Simulation summary

When Ag migration by the interstitial mechanism in W (Pm-3n) is calculated with DFT (r2SCAN) (remark: not checked against measurements), the highest saddle-point energy along the Ag diffusion path relative to bulk Ag is 10.17 eV.

When Ti_i migration in TaN (tantalum mononitride) (P-62m, no. 189) is calculated with DFT (r2SCAN) (remark: not checked against measurements; may not be converged with the cell's size), the highest saddle-point energy along the Ti diffusion path relative to bulk Ti is 9.56 eV.

We ran RPBE on r2SCAN geometries on Be_i migration in ZrB2 (zirconium boride) (P6/mmm, no. 191) (remark: not checked against measurements; may not be converged with the cell's size) and found that its highest saddle-point energy along the Be diffusion path relative to bulk Be is 7.01 eV.